Calculated properties

Calculations on interstitial oxygen near the 4H-SiC(112̄0)/SiO₂ interface (0.8 Å into the amorphous SiO2 from interface 1, bonded to 2 Si at charge +1, bonded to 2 Si at charge -2, Fermi level at the VBM of 4H-SiC, against O2 molecules) with hybrid DFT (HSE06) (remark: one site in one model; the defect moves or rebonds away from this site; not checked against measurements) yield a ΔEf, charge state 0 of 0.67 eV.

With PBE0-D3(BJ) on r²SCAN+rVV10 geometries, we obtain for the reaction Si-C + H2S → Si-SH + H-C of one molecule with one Si-C bond in hydrogenated amorphous silicon-carbon alloy (a-SiC:H) with 42 at.% H (model composition Si₄₀C₄₄H₆₀) (mean over 3 typical bonds) (remark: barely checked against measurements; the glass is a bond-switching model; probably about 0.2 eV too low, to judge by coupled cluster on molecules; many such bonds gave no path) a barrier height ΔE‡ relative to the infinitely separated molecule and glass of 3.07 eV and a transition-state energy above the molecule's lowest state beside the bond of 3.00 eV.

With DFT (r2SCAN), we obtain for migration of the Sn interstitial in tantalum carbide (TaC) [Fm3̄m, No. 225] a net atomic charge of Sn from Bader analysis, lowest-energy state of -0.27 e, a local magnetic moment on Sn in the most stable configuration of 0 μ_B, a defect relaxation volume in the ground state of 29.4 Å^3, a minimum Sn-C distance in the ground state of 2.07 Å and a minimum Sn-Ta distance in the ground state of 2.54 Å.

Calculations on a nearest-neighbor Si_Hf–Ti_Hf pair in hafnium silicate (HfSiO₄) [I4₁/amd, No. 141] (charge -1, spin 1/2, about Cs symmetry, nucleus: Ti with 7 O at 1.97 to 2.21 Å, part of the defect and with the most spin) with hybrid DFT (HSE06) (remark: transition-metal guests' couplings missed their lab check; much of the isotropic part may be the PAW potential's error; the orbital term is left out, and may be large) yield an isotropic part of the ⁴⁷Ti hyperfine tensor of 44.9 MHz.

Calculations on isolated Pb atom on free-standing monolayer h-BN with a tetravacancy (one N and its 3 neighbours removed) whose 6 rim sites are occupied by O (at the transition state for passing through) with r²SCAN+rVV10 yield a distance from the sheet's mid-plane of 0.83 Å, a Bader charge of Pb of 0.14 e, a Hirshfeld magnetic moment of Pb of 0.07 μ_B, a net spin moment of 0.0 μ_B, a d_min(Pb–O) of 2.68 Å and a d_min(Pb–B) of 3.02 Å.

Calculations on Co(acac)3 adsorbed on Co/Si-terminated CoSi(100) precovered with 3.8 I per nm² (1.56 nm² cell, acac: acetylacetonate) with rev-vdW-DF2 (remark: this method missed its lab check on clean surfaces; the search may have missed a lower arrangement of the layer) yield an adsorption energy ΔE_ads (exothermic negative) of -1.34 eV and an adsorption energy penalty vs. the clean surface (positive = weaker binding) of 0.83 eV.

With hybrid DFT (HSE06), we obtain for Hᵢ in beta-silicon carbide (net spin 1 μB at charge 0 and 0 μB at charge -1, in a metastable form at charge 0) (remark: one charge is never the lowest (negative U)) a mass-weighted structural difference ΔQ = (Σ mi ΔR_i²)^½ between charge states 0 and -1 of 0.93 amu^½ Å and a ΔR_max between charge states 0 and -1 of 0.08 Å.

With DFT (r2SCAN), we obtain for a Zn atom (bonded to 4 O; 3.48 Å from the defect) at an O vacancy holding one H (charge +1; as H on metal; the missing O was bonded to 2 In and 2 Zn; nearest metals Zn at 2.0 Å, Zn at 2.0 Å, In at 2.2 Å, In at 2.9 Å and Zn at 3.2 Å) in amorphous In-Zn oxide (In:Zn = 1:5) (remark: such values missed their lab check; a learned potential made the glass) a ⁶⁷Zn quadrupolar coupling constant C_Q of -14.8 MHz and an electric field gradient asymmetry parameter of 0.68.

Calculations on a PtSe₂/CuBiP₂S₆ heterostructure (monolayer on polar monolayer) (√3×√3 on 1×1 cells, rotated by 30°, the polar layer strained to fit, the polar layer's dipole away from PtSe2, which lies on its side without the Cu) with rev-vdW-DF2 (remark: not checked against measurements) yield a theoretical band gap Eg of 1.25 eV.

With DD-PBE0 on HSE06 geometries, we obtain for a nearest-neighbor Mg_C–Cᵢ pair in cubic diamond (carbon) (charge -1, spin 1/2, about Cs symmetry, nucleus: C with 4 C at 1.34 to 1.51 Å, part of the defect, 1.34 Å from the atom with the most spin) an isotropic ¹³C hyperfine coupling constant of -24.3 MHz, a dipolar ¹³C hyperfine coupling constant T (A∥ = a_iso + 2T) of -2.07 MHz and a N↑ − N↓ in the atom's Voronoi cell of 0.003 electrons.

With ωB97M-V/SMD//B3LYP-D4, we obtain for wet-chemical oxidation of the Ge–Ge bond in the germanium model GeH(GeH₃)(OH)-GeH₃ with aqueous H₂SO₅ as the oxidant (3 further explicit waters, etchant at 1 mol/L, its parts already together, multistep oxidation) (remark: this method missed its lab check; probably too high, as this functional overestimates saddles with a long O-O bond) a Gibbs energy of the third transition state relative to the separated reactants (2 Ge-O bonds form, Ge-Ge breaks and O-O breaks, 25 °C) of 104.0 kJ/mol.

With hybrid DFT (HSE06), we obtain for interstitial H near the SiO₂/Si₀.₅Ge₀.₅(001) interface, with Si₀.₅Ge₀.₅ strained to match Si (0.4 Å into the amorphous SiO2 from interface 2, bonded to 1 Si at charge +1, bonded to 1 Si at charge -1) (remark: one site in one model; its rebonding leaves an atom further out short of a bond; this method missed its lab check; includes rebonding) a position of the vertical 0 → -1 level above the top of the valence band of Si₀.₅Ge₀.₅ of 0.65 eV, a reorganization energy in the final charge state, q = 0 → -1 of 0.24 eV and a mass-weighted atomic displacement on charge capture or emission, ΔQ (0/-1) of 2.9 amu^½ Å.

With DFT (r2SCAN), we obtain for Br at the Cu/β-Si₃N₄ coincidence phase boundary, (111) plane of Cu against (0001) plane of β-Si₃N₄ (one solute atom per 0.50 nm², matched at 9:1 surface cells, rotated by 0°, Si3N4 strained by -0.3% and -0.3%) (remark: not checked against measurements; an idealized interface, with no sites tried inside the Si3N4; may not be fully relaxed; the conductor would break within itself first; the fracture surfaces are metastable) a free-surface segregation energy in copper, solute on the Cu fracture surface, referenced to a bulk substitutional site (negative if bound) of -4.69 eV.

Calculations on a nearest-neighbor C_O–Ta_Hf pair in HZO (HfZrO₄) [Pc, No. 7] (polar orthorhombic phase, Hf and Zr in alternate (001) planes, charge 0, spin 1/2, on the O site with 2 Hf and 1 Zr at a mean 2.11 Å, about C1 symmetry, nucleus: Zr with 6 O at 2.04 to 2.30 Å and 1 C at 2.26 Å, 2.26 Å from the atom with the most spin) with hybrid DFT (HSE06) (remark: this charge is never the stable one) yield a N↑ − N↓ in the atom's Voronoi cell of 0.007 electrons, a s-projected spin magnetization within the atom's PAW sphere of -0.001 electrons, a d-orbital spin population in the atom's PAW sphere of 0.001 electrons and a f-orbital spin population in the atom's PAW sphere of 0.001 electrons.

Calculations on the reaction Ru(acac)2(CO)2* → Ru(acac)(CO)2* + acac* on Al-terminated RuAl(100) precovered with 2.5 CH3 per nm² (1.61 nm² cell, acac: acetylacetonate) with r²SCAN+rVV10//rev-vdW-DF2 (remark: the same calculation in rev-vdW-DF2 missed its lab check on clean surfaces' barriers; the clean surface was searched harder than the layer; it binds differently on the clean surface) yield a change in apparent activation energy relative to the clean surface, both measured from the gas phase of -0.10 eV.

Calculations on a nearest-neighbor C_Si–Ge_Si pair in alpha-quartz silica [P3₂21, No. 154] (net spin 0 μB at charge 0 and 1 μB at charge -1) with hybrid DFT (HSE06) (remark: one charge is never the lowest (negative U); one vibration describes it poorly; such values missed their lab check) yield a Huang–Rhys S of the final charge state 0 after a vertical transition at the geometry of charge state -1 of 88, an effective harmonic phonon energy of the q = 0 potential energy curve in the 0/-1 configuration coordinate diagram of 27 meV, an effective harmonic phonon energy of the q = -1 potential energy curve in the 0/-1 configuration coordinate diagram of 31 meV and a FWHM at 0 K of the luminescence from hole capture by a centre of charge -1 of 0.69 eV.

Calculations on Mo(CO)₆ on unpassivated In₀.₅Ga₀.₅As(110) (coverage 0.69 per nm², intact) with RPBE-D3//r²SCAN+rVV10 (remark: the same calculation in r2SCAN+rVV10 missed its lab check; the alloy is an ordered stand-in) yield an adsorbate binding energy Eb (more negative = stronger binding) of -0.45 eV.

Calculations on gaseous SbCl2(NMe2) (name: dichloro(dimethylamido)antimony) with binary-encounter-Bethe (BEB) theory on G0W0 levels//ωB97X-D3(BJ) (remark: not checked against measurements) yield an electron-impact ionization rate constant (Maxwellian EEDF, Te = 2 eV) of 5.3e-16 m³/s, an electron-impact ionization rate constant (Maxwellian EEDF, Te = 3 eV) of 4.4e-15 m³/s, an electron-impact ionization rate constant (Maxwellian EEDF, Te = 5 eV) of 2.8e-14 m³/s and an electron-impact ionization rate constant (Maxwellian EEDF, Te = 10 eV) of 1.4e-13 m³/s.

With hybrid DFT (HSE06), we obtain for Sn on Ga's site next to a vacancy of Ga in wurtzite GaN [P63mc] (charge +1, spin 3/2, about Cs symmetry, nucleus: Ga with 4 N at 1.93 to 1.94 Å, 1.94 Å from the atom with the most spin, mean of 2 alike) (remark: the ground state is unsure; the isotropic part lacks core polarization) an isotropic hyperfine parameter a(⁶⁹Ga) of -33.1 MHz and a ⁶⁹Ga anisotropic hyperfine parameter b (A∥ = a + 2b) of 1.24 MHz.

With HSE06 at r²SCAN's lattice, we obtain for Be on Ga's site in zinc-blende GaP [F-43m] (charge -1, Td symmetry, local vibrational mode: the 3rd highest of 3, mostly of atoms other than the defect's Be, 3-fold degenerate, in a phonon gap) (remark: its lab check passed, but had no case like this) a harmonic mode frequency ω (64-site supercell, Brillouin zone sampled at one point) of 289 cm⁻¹.

With binary-encounter-Bethe (BEB) theory on G0W0 levels//ωB97X-D3(BJ), we obtain for gaseous Zr(SiH3)Cl3 (name: trichloro(silyl)zirconium) (remark: not checked against measurements) an electron-impact ionization rate constant (Maxwellian EEDF, Te = 2 eV) of 4.3e-16 m³/s, an electron-impact ionization rate constant (Maxwellian EEDF, Te = 3 eV) of 4e-15 m³/s, an electron-impact ionization rate constant (Maxwellian EEDF, Te = 5 eV) of 2.7e-14 m³/s and an electron-impact ionization rate constant (Maxwellian EEDF, Te = 10 eV) of 1.4e-13 m³/s.

Calculations on an Nb atom occupying an Ta site in amorphous Ni₅₀Ta₅₀ (mean over sites) with DFT (r2SCAN) (remark: this method missed its lab check; a learned potential made the glass; only 1 site gave a value; sites were chosen for an easy hop of the host's atom) yield an activation energy of the vacancy hop relative to that of Ta itself (difference in barriers minus vacancy binding) of -0.11 eV.

With DFT (r2SCAN), we obtain for an In atom (with a share of the trapped electrons; neighbours O at 2.17, 2.26, 2.27 and 2.43 Å; nearest metal Zn at 2.80 Å; 1.64 Å from the defect) at an O vacancy (charge 0; the missing O was bonded to 1 In and 2 Zn; nearest metals Zn at 1.6 Å, In at 1.6 Å, Zn at 1.9 Å, Ga at 3.4 Å and Ga at 3.6 Å) in amorphous multicomponent oxide with In, Ga and Zn cations in a mole ratio of 1:2:1 (remark: not checked against measurements; a learned potential made the glass; with the core hole its sign may differ) an initial-state ΔBE(In 1s) vs. the In mean in the defect-free film of 0.41 eV and an initial-state In 1s core-level shift (CLS) from the same atom's binding energy in the pristine structure of 0.10 eV.

Calculations on an O atom (neighbours Ga at 1.76 Å (which has 3 O), In at 2.06 Å (6 O), Zn at 2.17 Å (5 O); 3.11 Å from the defect) at an O vacancy (charge +2; the missing O was bonded to 2 In and 2 Ga; nearest metals Ga at 2.4 Å, In at 2.5 Å, Ga at 2.6 Å, In at 2.9 Å and In at 3.6 Å) in amorphous In-Ga-Zn oxide (In:Ga:Zn = 2:3:1) with HSE06 ΔSCF on r²SCAN geometries (remark: not checked against measurements; a learned potential made the glass; without the cell's charged background, about 0.2 eV higher per unit of positive charge) yield a ΔEB(O 1s) with respect to the pristine-film O average of 0.13 eV.

With DFT-PBEsol, we obtain for the band of the Hf-O stretch of O bonded to two Hf and Ru (mixed with the skeletal bend at Hf bonded to six O; one mode per cell) at the reacting site after the step O-H* + Ru(EtCp)(dmpd) → O-Ru(EtCp)* + Hdmpd (dmpd = 2,4-dimethylpentadienyl) on hydroxylated monoclinic HfO2(-111), with 2.3 terminal OH and 2.3 bridging OH per nm² (1.3 nm² cell) (remark: such values missed their lab check in r2SCAN+rVV10; the product may have lower forms; less sure, as it couples to atoms that were held) a harmonic frequency of 641 cm⁻¹.

With DFT (r2SCAN), we obtain for oxygen interstitial (O_i) in a-In-Ga-Zn-O with In:Ga:Zn = 1:3:2 (charge 0, as a peroxide ion, with O bonded to Ga at 1.88 Å, Zn at 2.05 Å, and O bonded to Zn at 2.13 Å, In at 2.21 Å) (remark: a learned potential made the glass) an O–O bond distance of 1.474 Å, a highest harmonic vibrational frequency of the defect atoms (host fixed) of 895 cm⁻¹ and an average net Bader charge on that O of -0.70 e.

Calculations on baddeleyite-type (P21/c) HfO₂ with Sr substituting 3.12% of the cations, dopant-compensating vacancies on 1.56% of the O sites and additional uncompensated vacancies on 3.12% of the O sites (stress-free, one quasi-random Hf31SrO61 cell) with r²SCAN+rVV10 (remark: not checked against measurements) yield a Hill-averaged bulk modulus of 171 GPa and a shear modulus G (VRH) of 96 GPa.

With BEEF-vdW on rescaled rev-vdW-DF2 geometries, we obtain for Al-terminated Al₃Ti(110) with subsurface interstitial B (1.4 B atoms/nm², most stable site 2.15 to 5 Å deep) (remark: the same calculation in rev-vdW-DF2 missed its lab check on pure metals) an energy of absorption per B atom from BH₃ gas with release of 3/2 H₂ gas (negative if exothermic) of -0.03 eV and a ΔE relative to on-surface B of -0.48 eV.

With r²SCAN ΔSCF on r²SCAN+rVV10 geometries, we obtain for a C atom (in C4H13N2Si; bonded to 3 H and C; one of 2 alike) of the adsorbed product of the step N-SiH2(NEt2)* + NH2 → N-SiH(NH2)(NEt2)* + H (earlier: SiH2(NEt2)2 binds at N-H and loses NEt2 as HNEt2) on β-Si3N4(0001) with 6.0 NH2 and 6.0 NH per nm² (coverage 0.67 per nm²) (remark: its lab check passed, but had no case like this; the product may have lower forms) a C 1s binding energy (referenced to the vacuum level of the adsorbate-free surface, calibrated to one measured line) of 289.25 eV.

With DFT (r2SCAN), we obtain for an O vacancy near the interface of amorphous La2O3 on amorphous SiO2 (6.0 Å into the amorphous SiO2 from interface 1, at a site bonded to 2 Si) (remark: one site in one model; the same calculation in HSE06 missed its lab check) a Hubbard U of the defect level, U_eff, with q = +1 as the middle charge state of -0.52 eV, a Hubbard U of the defect level, U_eff, with q = 0 as the middle charge state of 5.98 eV and a Hubbard U of the defect level, U_eff, with q = -1 as the middle charge state of -1.71 eV.

Calculations on the gas-phase dissociative electron attachment e⁻ + Sb(SiMe3)Cl2 → SbCl2⁻ + SiMe3 with r²SCAN-D4//ωB97X-D3(BJ) (remark: not checked against measurements; a ground state's spin is unsure) yield a 0 K thermochemical limit for the reaction of 0.64 eV.

Calculations on gaseous ZnMe(OSiH3) (name: methyl(siloxo)zinc) with binary-encounter-Bethe (BEB) theory on Hartree-Fock orbitals with an ωB97M-V threshold (remark: this method missed its lab check) yield a maximum total electron ionization cross section σ_max of 10.9 Å².